| Compound | Space group | System | Theory | Valence band maximum below the vacuum level [eV] | experimental value |
|---|---|---|---|---|---|
| In<sub>2</sub>O<sub>3</sub> | Pbcn | (010) face, film thickness 8.3 Å | BLYP | 6.0 | In2O3 (Ia-3): ionisation energy 8.15 eV |